Calculated properties

Q: What does PBEsol give for neutral interstitial oxygen (O$_{\mathrm{i}}$) in rutile ruthenium dioxide (24-atom supercell)?
A: The density of states within about 0.4 eV of the Fermi level is 0.617 states/eV per atom.

Task: estimate the PBE result for neutral antisite silicon on the titanium sublattice (SiTi) in TiHfSi$_4$ (Amm2, orthorhombic) (30-atom supercell).
Answer: density of states within about 0.4 eV of the Fermi level 0.267 states/eV per atom

Q: What does r2SCAN give for Al substituting for Sn (site 1 of 2) in a sheet of CdSn3O4 (8.33% Al) (remark: doubtful: the average over energy may be far from the value at the Fermi level itself, and can even change the other way)?
A: The density of states within about 0.4 eV of the Fermi level is 0.120 states/eV per atom.

Q: What does optB88-vdW give for neutral antisite titanium on the aluminum sublattice (TiAl) (next to 8 Al, 2 Mo and 2 Ti) in Al$_8$MoTi$_3$ (Amm2, orthorhombic) (36-atom supercell)?
A: The density of states within about 0.4 eV of the Fermi level is 0.563 states/eV per atom.

Task: estimate the LDA result for a zirconium dopant on a titanium site (ZrTi) (site 2 of 2) in In$_2$CoTi$_5$N$_2$ (I4/mmm, tetragonal) (20% Zr doping) (remark: not the ground state).
Answer: density of states within about 0.4 eV of the Fermi level 0.972 states/eV per atom, net spin moment of the cell 0.001 μB and largest spin moment on one atom 0.000 μB

Task: estimate the LDA result for a neutral Si vacancy (site 5 of 5) in SiC (Cm) (30-atom cell) (remark: doubtful).
Answer: density of states within about 0.4 eV of the Fermi level 0.082 states/eV per atom

Task: estimate the PBEsol result for Pb substituting for Sb in pyrite-type PtSb2 (Pa-3) (6.25% Pb).
Answer: density of states within about 0.4 eV of the Fermi level 0.258 states/eV per atom

Q: What does PBEsol give for an indium dopant on an aluminum site (InAl) (next to 1 Ag and 4 Al) in Al$_6$AgAuLa$_2$ (Cmm2, orthorhombic) (substitution level 1/18)?
A: The density of states within about 0.4 eV of the Fermi level is 0.289 states/eV per atom.

Task: estimate the revPBE+D3(BJ) result for a substitutional germanium impurity (GeSb) in rhombohedral antimony (12.5% Ge doping) (remark: doubtful).
Answer: density of states within about 0.4 eV of the Fermi level 0.340 states/eV per atom

Task: estimate the AM05 result for Fe2P-type palladium silicide.
Answer: density of states within about 0.4 eV of the Fermi level 0.204 states/eV per atom

Task: estimate the r2SCAN result for a lead dopant on a platinum site (PbPt) in CaF2-type Ga$_2$Pt (substitution level 1/8).
Answer: density of states within about 0.4 eV of the Fermi level 0.351 states/eV per atom

Task: estimate the r2SCAN result for an oxygen dopant on a nitrogen site (ON) (site 3 of 3) in Zr$_6$CN$_5$ (P2/m, monoclinic) (substitution level 1/10).
Answer: density of states within about 0.4 eV of the Fermi level 0.300 states/eV per atom

Task: estimate the r2SCAN result for Ni$_2$CoFe$_3$ (P4/mmm, tetragonal) (ε$_{biaxial}$ = +1%, strain plane (001)).
Answer: density of states within about 0.4 eV of the Fermi level 0.758 states/eV per atom, spin polarisation near the Fermi level -65.09 % and largest spin moment on one atom 2.957 μB

Q: What does r²SCAN+rVV10 give for NbSnS4 (P3m1)?
A: The density of states within about 0.4 eV of the Fermi level is 0.317 states/eV per atom.

Q: What does LDA give for neutral antisite iodine on the niobium sublattice (INb) (6-fold site) in Nb$_3$C$_2$I (P$\bar{3}$m1, trigonal) (24-atom supercell)?
A: The density of states within about 0.4 eV of the Fermi level is 0.512 states/eV per atom.

Task: estimate the PBEsol result for Sn$_4$Au (C2/c, monoclinic).
Answer: density of states within about 0.4 eV of the Fermi level 0.413 states/eV per atom

Task: estimate the r2SCAN result for MoWTa$_2$P$_4$ (Cm, monoclinic).
Answer: density of states within about 0.4 eV of the Fermi level 0.394 states/eV per atom

Task: estimate the PBE result for a silver dopant on an iridium site (AgIr) in In$_5$IrLa (P4/mmm, tetragonal) (substitution level 1/4).
Answer: density of states within about 0.4 eV of the Fermi level 0.385 states/eV per atom

Q: What does PBE+D3(BJ) give for As substituting for Se (next to 3 Mo) in TaMoSe4 (P-6m2) (1 in 16)?
A: The density of states within about 0.4 eV of the Fermi level is 0.453 states/eV per atom.

Q: What does GFN1-xTB (tight binding) give for neutral antisite platinum on the selenium sublattice (PtSe) in 1T-platinum diselenide (P$\bar{3}$m1, trigonal) (27-atom simulation cell, +2.4% equibiaxial strain parallel to (0001)) (remark: doubtful: it relaxed to a cell whose proportions differ from the given one's by over 8%)?
A: The density of states within about 0.4 eV of the Fermi level is 0.300 states/eV per atom.

Q: What does r2SCAN give for Cd substituting for In (11-fold site) in Ag3In4 (Amm2) (12.5% Cd) (remark: doubtful)?
A: The density of states within about 0.4 eV of the Fermi level is 0.305 states/eV per atom.

Task: estimate the LAK result for Ru$_2$ClBr$_5$ (Amm2, orthorhombic).
Answer: density of states within about 0.4 eV of the Fermi level 0.545 states/eV per atom

Q: What does vdW-DF give for a hafnium dopant on a niobium site (HfNb) (site 1 of 2) in Nb$_2$TiN$_3$ (Cmcm, orthorhombic) (25% Hf doping)?
A: The density of states within about 0.4 eV of the Fermi level is 0.418 states/eV per atom.

Task: estimate the LDA result for a neutral platinum vacancy (VPt) (site 2 of 3) in Pt$_3$S$_2$Se$_4$ (P3m1, trigonal) (36-atom supercell).
Answer: density of states within about 0.4 eV of the Fermi level 0.323 states/eV per atom

Q: What does PBE give for neutral interstitial nitrogen (N$_{\mathrm{i}}$) in Nb$_3$CN$_2$ (P$\bar{6}$m2, hexagonal) (24-atom supercell)?
A: The density of states within about 0.4 eV of the Fermi level is 0.240 states/eV per atom.

Task: estimate the PBEsol result for a neutral tin vacancy (VSn) (next to 1 C) in Sn$_3$CGe$_2$ (P3m1, trigonal) (24-atom supercell).
Answer: density of states within about 0.4 eV of the Fermi level 0.329 states/eV per atom

Task: estimate the SCAN result for neutral antisite silicon on the molybdenum sublattice (SiMo) in molybdenum disilicide (MoSi$_2$) (Fmmm, orthorhombic) (27-atom simulation cell, +0.75% equibiaxial strain parallel to (110)).
Answer: density of states within about 0.4 eV of the Fermi level 0.246 states/eV per atom

Task: estimate the PBE+D3(BJ) result for a neutral N vacancy in rock-salt InN (Fm-3m) (32-atom cell).
Answer: density of states within about 0.4 eV of the Fermi level 0.088 states/eV per atom

Task: estimate the LDA result for an antimony dopant on a tin site (SbSn) in SnGe$_6$Si (P3m1, trigonal) (substitution level 1/4) (remark: doubtful).
Answer: density of states within about 0.4 eV of the Fermi level 0.141 states/eV per atom

Q: What does r²SCAN+SOC give for NaCl-type thorium mononitride?
A: The density of states within about 0.4 eV of the Fermi level is 0.439 states/eV per atom.

Task: estimate the r2SCAN result for C substituting for N (next to 3 Al and 1 In) in InAl2N2P (P3m1) (25% C).
Answer: density of states within about 0.4 eV of the Fermi level 0.186 states/eV per atom

Q: What does r2SCAN give for a neutral titanium vacancy (VTi) in AlNbTiC (P$\bar{3}$m1, trigonal) (32-atom supercell)?
A: The density of states within about 0.4 eV of the Fermi level is 0.513 states/eV per atom.